DFT (r2SCAN) run on BNaS4Si in I-4 (remark: doubtful) finished: mean electron effective mass = 0.70 electron masses
DFT (r2SCAN) run on O2PdRb2 in Immm finished: computed band gap = 1.53 eV
r2SCAN+rVV10 run on TiFe4Au in F-43m (remark: doubtful) finished: density of states within about 0.2 eV of the Fermi level = 0.692 states/eV per atom, spin polarisation near the Fermi level = -55.79 %, largest spin moment on one atom = 2.669 μB
DFT (r2SCAN) run on rock-salt NY, -3% strain applied along the [001] axis (remark: without LO-TO splitting) finished: highest zone-center phonon frequency = 311 cm⁻¹
DFT (PBEsol) run on Sc3Rh2Ag in P4/mmm finished: resistivity at 300 K = 13.0 μΩ cm
hybrid DFT (HSE06) run on NOP in P3_2 (remark: doubtful: it includes the strain energy of another functional's geometry) finished: energy relative to the I212121 structure = 35.35 meV/atom
WC run on MoB3 in R-3m, +0.8% biaxial strain in the (0001) plane finished: density of states within about 0.2 eV of the Fermi level = 0.119 states/eV per atom
hybrid DFT (HSE06) run on ordered Ba1.5Sr0.5Ag2Te3 in Cm finished: computed smallest direct gap = 2.106 eV
PBEsol+DMFT run on CoSc2 in I4/mcm finished: largest lasting moment of a d shell in the paramagnet = 0.081 μB, largest instantaneous moment of a d shell = 1.407 μB, mass enhancement of the quasiparticles = 1.056
PET-OMat-S (machine-learned potential) run on Rh2PtGa in P4/mmm finished: elastic constant C44 = 124.3 GPa, Poisson's ratio (Hill average) = 0.337, longitudinal speed of sound in a polycrystal = 4.788 km/s, transverse speed of sound in a polycrystal = 2.373 km/s, elastic Debye temperature = 324.7 K
DFT (r2SCAN) run on Mo2TaTiW4 in P-4m2 finished: density of states within about 0.2 eV of the Fermi level = 0.558 states/eV per atom
r2SCAN+D3(BJ) run on PtSe2Te2Zr in Pm finished: computed band gap = 0.00 eV
DFT (r2SCAN) run on ordered Cd0.2Zn0.8S0.4Te0.6 in R3m finished: formation energy = -0.66 eV per atom
LAK run on MoRu in P4/nmm finished: density of states within about 0.2 eV of the Fermi level = 1.021 states/eV per atom, mean Fermi velocity = 3.471 10⁵ m/s
DFT (LDA) run on ordered In0.2Ga0.2Al0.6Sb in Imm2 finished: computed smallest direct gap = 0.607 eV
SevenNet-l3i5 (machine-learned potential) run on CuMg2Pt3Zn6 in Imm2 finished: volume = 16.4 Å³ per atom